DFT results

## SnS2 (space group Fd-3m), (001) surface, 5.2 Å film
PBEsol results
surface energy σ: 0.4 J m⁻²

## MnB2 (space group P6/mmm), Co at the Mn position, on 1 of 8 sublattice sites
SevenNet-l3i5 (machine-learned potential) results
remark: not the ground state
substitution energy: 0.6 eV

## rhombohedral graphite (C), 2D sheet, 1-layer-thick film
r2SCAN+rVV10 results
remark: doubtful
E_vac − EF: 4.3 eV
measured: C (graphene): work function = 4.5 eV (monolayer, pristine, undoped)

## ordered Sc0.5Al0.5N, (11-20) slab, film thickness ~9 Å, {110}-oriented with respect to the parent cubic axes, In in place of the outermost Al
HSE06 results
theoretical minimum vertical band gap: 1.544 eV

## InN, C at the N position, (0001)-oriented, in-plane biaxial strain of -1.5%, 1 of 18 sites doped
PBEsol results
substitution energy: 3.3 eV

## GaAlSe3 (space group Cc)
HSE06@PBE results
theoretical band gap Eg: 2.1 eV

## Ni3Cl5Br (space group Cm)
LDA results
max. atomic spin moment ms: 1.353 μ_B

## B2 CsCl(110) surface, 11.2 Å slab
r2SCAN results
E_vac − E_VBM: 5.7 eV
measured: CsCl (Pm-3m): ionisation energy = 7.71 eV (photoelectric threshold)

## TiNbRu2 (space group P4/mmm)
PBEsol results
formation energy: -0.5 eV per atom

## ordered Al0.75In0.25As (space group P-43m)
vdW-DF-C09 results
mean atomic volume: 24 A^3/atom

## Si2CGe(11-20) surface (space group R3m), 8.3 Å slab
PBE results
theoretical band gap Eg: 0.0 eV

## ZnSe
HSE06@PBE results
theoretical minimum vertical band gap: 2.128 eV
measured: band gap = 2.7 eV (bulk)

## EuGe2-type CaSi2
r2SCAN results
density of states within about 0.2 eV of the Fermi energy: 0.170 states/eV per atom
avg. Fermi velocity vF: 6.669 10⁵ m/s

## Ga2AlAsSb2 (space group P21)
rSCAN results
theoretical width of the largest electronic gap close to EF: 0.265 eV
theoretical energy of the lowest unoccupied state relative to the highest occupied state: 0.265 eV

## β-Ge3N4, neutral vacancy on the N sublattice (site 2 of 2), supercell of 28 atoms
PBE results
average nearest-neighbor outward relaxation at the defect site: -0.101 angstrom
maximum change in position of a host atom: 0.103 angstrom

## Na3SbS4 (space group I-43m), (001) surface, 17.8 Å film
PBEsol results
electron affinity: 4.2 eV

## bcc Fe
LDA results
density of states within about 0.4 eV of the Fermi energy: 1.021 states/eV per atom
DOS spin polarization near EF: 32.30 %
max. atomic spin moment ms: 2.079 μ_B
Hill shear modulus: 108.9 GPa
Young's modulus (Voigt–Reuss–Hill average): 284.4 GPa
second-order elastic constant C11: 351.8 GPa
measured: ordered moment = 2.22 μB (bcc, for Fe, polarised neutron diffraction), shear modulus = 81.4 GPa (α), Young's modulus = 210 GPa (99% Fe), C11 = 233 GPa (bcc, single crystal, 298 K)

## ordered In0.8Al0.2As0.2Sb0.8 (space group Cm), Cd at the In position (site 1 of 4), on 1 of 12 sublattice sites
PBEsol results
substitution energy: 0.5 eV

## Ni2Cu5 (space group C2/m)
PBE results
unit cell dimension a: 8.008 angstrom
cell length b: 3.609 angstrom
unit-cell edge length c: 5.704 angstrom
theoretical density: 8.859 g cm⁻³
average nearest-neighbor distance ⟨dNN⟩: 2.519 angstrom
lattice angle β of the conventional cell: 98.33 degrees

## ordered In0.5Ga1.5O3 (space group Cm), neutral vacancy on the O sublattice (site 4 of 6), supercell of 30 atoms
PBE results
theoretical width of the largest electronic gap close to EF: 0.773 eV
theoretical energy of the lowest unoccupied state relative to the highest occupied state: 0.773 eV
measured: In0.5Ga1.5O3 (alloy): band gap = 4.55 eV (PLD film)

## LaLuO3(11-20) surface (space group P3m1), 3.8 Å slab
PBEsol results
remark: doubtful: it includes the strain energy of another functional's geometry
surface energy σ: 1.0 J m⁻²

## WHfMo2Se8 (space group Pmm2)
GFN1-xTB (tight binding) results
remark: doubtful: it relaxed to a cell whose proportions differ from the given one's by over 8%
mean atomic volume: 21 A^3/atom

## Ni3AgZn4(010) surface (space group Cmmm), 6.0 Å slab
MACE-MPA-0 (machine-learned potential) results
surface energy σ: 1.6 J m⁻²

## TiTaC2(11-20) surface (space group R-3m), 9.3 Å slab
PBE results
E_vac − EF: 3.7 eV